Simulation summary

r2SCAN gives orthorhombic Mg1 O2 Zn1 (Pmmn) (+3% isotropic strain within the (100) plane) a calculated energy gap of 2.86 eV. When Mg0.5Zn0.5O (alloy) is measured, the band gap is 4.5 eV (film, metastable solid solution).